Simulation summary

bare (110) face of tungsten, Mo(CO)6 adsorbed on a full inhibitor layer of N,N-dimethylaniline (bound by PhNMe2 → C8H10N* + ½ H2; 2.0 per nm²), less one molecule per cell,, lateral cell area: 1.48 nm²; transition-state theory on r2SCAN+rVV10 (remark: not checked against measurements; the adsorbed molecule has taken so much charge that it has all but reacted; with estimated vibrations); E_a(molecular desorption, 250 °C) in the Arrhenius rate law: 5.31 eV; lg(A/s⁻¹) for desorption of the undissociated molecule, T = 250 °C: 19.5; decadic logarithm of the molecular desorption rate constant in s⁻¹ at 150 °C: -43.7; decadic logarithm of the molecular desorption rate constant in s⁻¹ at 250 °C: -31.6; decadic logarithm of the molecular desorption rate constant in s⁻¹ at 350 °C: -23.4
bare (110) face of molybdenum, pinacolborane adsorbed, lateral cell area: 1.12 nm²; transition-state theory on r2SCAN+rVV10; E_a(molecular desorption, 250 °C) in the Arrhenius rate law: 2.11 eV; lg(A/s⁻¹) for desorption of the undissociated molecule, T = 250 °C: 17.5; decadic logarithm of the molecular desorption rate constant in s⁻¹ at 150 °C: -7.6; decadic logarithm of the molecular desorption rate constant in s⁻¹ at 250 °C: -2.8; decadic logarithm of the molecular desorption rate constant in s⁻¹ at 350 °C: 0.4; decadic logarithm of the molecular desorption rate constant in s⁻¹ at 450 °C: 2.8
bare (0001) face of ruthenium, trimethylaluminium adsorbed, lateral cell area: 1.01 nm²; transition-state theory on rev-vdW-DF2//r2SCAN+rVV10 (remark: this method missed its lab check on desorption); E_a(molecular desorption, 250 °C) in the Arrhenius rate law: 1.76 eV; decadic logarithm of the molecular desorption rate constant in s⁻¹ at 150 °C: -1.8; decadic logarithm of the molecular desorption rate constant in s⁻¹ at 250 °C: 2.2; decadic logarithm of the molecular desorption rate constant in s⁻¹ at 350 °C: 4.9; decadic logarithm of the molecular desorption rate constant in s⁻¹ at 450 °C: 6.8
bare (0001) face of cobalt, bis(ethylcyclopentadienyl)ruthenium adsorbed on a full inhibitor layer of 3-hexyne (bound by hexyne → C6H9* + ½ H2; 3.4 per nm²), lateral cell area: 1.47 nm²; transition-state theory on optB88-vdW//r2SCAN+rVV10 (remark: not checked against measurements; with estimated vibrations); E_a(molecular desorption, 250 °C) in the Arrhenius rate law: 0.79 eV; decadic logarithm of the molecular desorption rate constant in s⁻¹ at 150 °C: 8.8; decadic logarithm of the molecular desorption rate constant in s⁻¹ at 250 °C: 10.6; decadic logarithm of the molecular desorption rate constant in s⁻¹ at 350 °C: 11.8
a-Ta2O5 (4.7 OH/nm²), HfCl4 adsorbed on a full inhibitor layer of butylphosphonic acid (bound by BuPO3H2 + OH* → PC4H10O3* + H2O; 4.7 per nm²), less one molecule per cell,, lateral cell area: 1.27 nm²; transition-state theory on rev-vdW-DF2//r2SCAN+rVV10 (remark: not checked against measurements; one patch of a glass that a learned potential made; the reference layer relaxed to a lower form; the slab has a lower form; with estimated vibrations); E_a(molecular desorption, 250 °C) in the Arrhenius rate law: 1.36 eV; decadic logarithm of the molecular desorption rate constant in s⁻¹ at 150 °C: 1.3; decadic logarithm of the molecular desorption rate constant in s⁻¹ at 250 °C: 4.4; decadic logarithm of the molecular desorption rate constant in s⁻¹ at 350 °C: 6.5
pristine TiN(100), Mo(C6H6)2 adsorbed on a full inhibitor layer of acetic acid (bound by AcOH → C2H3O2* + ½ H2; 5.6 per nm²), less one molecule per cell,, lateral cell area: 1.78 nm²; transition-state theory on optB88-vdW//r2SCAN+rVV10 (remark: not checked against measurements; a structure isn't fully relaxed; with estimated vibrations); E_a(molecular desorption, 250 °C) in the Arrhenius rate law: 1.09 eV; decadic logarithm of the molecular desorption rate constant in s⁻¹ at 150 °C: 3.4; decadic logarithm of the molecular desorption rate constant in s⁻¹ at 250 °C: 6.0; decadic logarithm of the molecular desorption rate constant in s⁻¹ at 350 °C: 7.6
model of the native oxide film on cobalt, wurtzite CoO(0001) with bridging OH at a surface density of 5.7 nm⁻², bis(ethylcyclopentadienyl)ruthenium adsorbed on a full inhibitor layer of aniline (bound by aniline + OH* → C6H6N* + H2O; 3.6 per nm²), less one molecule per cell,, lateral cell area: 1.40 nm²; transition-state theory on HSE06-D3(BJ)//r2SCAN+rVV10 (remark: not checked against measurements; the reference layer relaxed to a lower form; with estimated vibrations); E_a(molecular desorption, 250 °C) in the Arrhenius rate law: 1.00 eV; decadic logarithm of the molecular desorption rate constant in s⁻¹ at 150 °C: 6.3; decadic logarithm of the molecular desorption rate constant in s⁻¹ at 250 °C: 8.6; decadic logarithm of the molecular desorption rate constant in s⁻¹ at 350 °C: 10.2
AlN(0001) slab in which three of every four top aluminum atoms carry NH2 and the fourth carries NH3, MoF6 adsorbed, lateral cell area: 1.00 nm²; transition-state theory on optB88-vdW//r2SCAN+rVV10 (remark: not checked against measurements; includes a surface proton's move; the polar slab has an unscreened field); E_a(molecular desorption, 250 °C) in the Arrhenius rate law: 1.21 eV; decadic logarithm of the molecular desorption rate constant in s⁻¹ at 150 °C: 4.9; decadic logarithm of the molecular desorption rate constant in s⁻¹ at 250 °C: 7.7; decadic logarithm of the molecular desorption rate constant in s⁻¹ at 350 °C: 9.6; decadic logarithm of the molecular desorption rate constant in s⁻¹ at 450 °C: 10.9